First-principles data

Calculations on YBi(PO4)2 [I-4m2] with DFT (r2SCAN) (remark: signs depend on the cell's orientation) yield a piezo constant e15 of 0.48 C m⁻² and a piezo constant e31 of 0.61 C m⁻². Calculations on BaInAsO [Pmc21] with r2SCAN and r2SCAN+rVV10 yield a highest infrared-active longitudinal optical mode frequency of 517 cm^-1. With DFT (r2SCAN), we obtain for tantalum mononitride [I41md] a nonpolar reference energy per atom above the polar state of 472 meV/atom. With r2SCAN+U, we obtain for Ni3PtO2(BO3)2 [C2/m] (at 600 K) a median group velocity of heat-carrying phonons along the direction of highest thermal conductivity of 2.5 km/s and a median τ of heat-carrying phonons along the κ_max direction of 6.4 ps.